DFT results

Calculations on rhombohedral VRbCs2F6 (space group R-3m, rhombohedral) with r²SCAN + SOC yield an orbital magnetic moment of vanadium with spins along [110] of -0.037 Bohr magnetons. With HSE06 + SOC, we obtain for Ba3Te2S (space group P-3m1) a relaxation-time-normalized electrical conductivity of the undoped crystal at 900 K of 2.3e-05 ×10¹⁸ per Ω m s. With r²SCAN with HSE06 band edges, we obtain for interstitial O in monoclinic Ga2SrO4 (space group P21/c, monoclinic) (remark: further charges may be stable) a 300 K emission peak width (FWHM) for capture of a VBM hole by the -2 charge state of 0.66 eV. With r²SCAN+U, we obtain for monoclinic TiYSi2O7 (space group C2, monoclinic) a u_rms(Y) along a at 298 K of 0.064 Å, an rms displacement of Y along the b axis at 298 K of 0.066 Å, an rms thermal displacement of Y atoms parallel to c at 298 K of 0.085 Å, a u_rms(Ti) along a at 298 K of 0.059 Å, an rms displacement of Ti along the b axis at 298 K of 0.065 Å and an rms thermal displacement of Ti atoms parallel to c at 298 K of 0.070 Å. Calculations on tetragonal Zn2V5 (space group I4/mmm, tetragonal) with r2SCAN yield a Néel transition temperature of 659 K, a θCW of -427 K and a bandwidth of the spin-wave dispersion of 676 meV. Calculations on cubic TcSr2H6 (space group Fm-3m, cubic) with r2SCAN yield an energy separation between the spin-up and spin-down valence band maxima of 0.40 eV and an opposite-spin CBM relative to the overall CBM of 1.57 eV. With r²SCAN+U+rVV10, we obtain for monoclinic MnAsF2 (space group P21/m, monoclinic) a calculated lowest direct bandgap of 0.85 eV. Calculations on tetragonal In2YF4 (space group I4/mmm, tetragonal) with r2SCAN yield a daylight transmittance of a 10 nm film of 76 %.